First-principles data

## CsAlH4 (Pnma)
DFT-LDA results
remark: doubtful: it includes the strain energy of another functional's geometry
ΔE relative to I-4m2: -39.52 meV atom⁻¹